Compound; System; Theory; Remark; Energy of the final state relative to the neutral passivated site alone and HCl in the gas [eV]
O₂Si-back-bonded Si dangling bond near the SiO2/Si(110) interface; 1.4 Å into the amorphous SiO2 from interface 1, total charge 0, reaction: Si-H + HCl → Si-Cl + H2; DFT (r2SCAN); "one path at one site in one model; the products have a lower arrangement; not checked against measurements"; -0.03